{"compound": "gaseous Ir(MeCp)(CO)2", "system": "name: dicarbonyl(methylcyclopentadienyl)iridium", "method": "binary-encounter-Bethe (BEB) theory on Hartree-Fock orbitals with an ωB97M-V threshold", "remark": "not checked against measurements; Hartree-Fock's electronic state may differ from DFT's", "maximum total electron ionization cross section σ_max [Å²]": 23.1, "electron ionization (EI) cross-section peak energy [eV]": 81}
{"compound": "Ce-doped polar orthorhombic Hf0.5Zr0.5O2 (Pca2₁) with Ce on 6.25% of cation sites", "system": "(001) film at +2% biaxial strain, one quasi-random Hf15Zr15Ce2O64 cell, uniform polarization reversal with the polar and spacer layers swapping roles", "method": "r2SCAN meta-GGA", "remark": "the same calculation in r2SCAN+rVV10 missed its lab check; real films switch at far lower fields", "E_c,int from the path's maximum slope, forward direction [MV/cm]": 21.2, "backward-switching intrinsic E_c, from the steepest gradient of the energy–polarization path [MV/cm]": 22.8}